First-principles data

* Au in Fm$\bar{3}$m, no. 225, vacancy-mediated silicon diffusion, substituting for Au, as a complex with a vacant Au site: r2SCAN meta-GGA (remark: this method missed its lab check on differences between solutes) diffusion activation energy at the equilibrium vacancy concentration 0.23 eV, extrinsic diffusion activation energy (fixed vacancy concentration) -0.20 eV
* Cu in Fm-3m, Bi migration by the vacancy mechanism, on Cu's site, paired with a vacancy of Cu: RPBE on r²SCAN geometries (remark: the same calculation in r2SCAN missed its lab check on differences between solutes) diffusion activation energy at the equilibrium vacancy concentration 1.21 eV, extrinsic diffusion activation energy (fixed vacancy concentration) 0.24 eV
* Al in Fm$\bar{3}$m, no. 225, vacancy-mediated hafnium diffusion, substituting for Al, as a complex with a vacant Al site: optB86b-vdW on r²SCAN geometries (remark: the same calculation in r2SCAN missed its lab check on differences between solutes) diffusion activation energy at the equilibrium vacancy concentration 1.81 eV, extrinsic diffusion activation energy (fixed vacancy concentration) 1.29 eV
* NNb$_{2}$ in P$\bar{3}$1m, no. 162, vacancy-mediated platinum diffusion, substitutional on the Nb site, paired with a Nb vacancy, chemical potentials limited by the elemental phases or spontaneous vacancy formation, competing compounds neglected: r2SCAN meta-GGA (remark: this method missed its lab check; diffusion in real samples may be far faster) activation energy of diffusion with equilibrium vacancies, Nb-rich 5.78 eV, activation energy of diffusion with equilibrium vacancies, N-rich 4.20 eV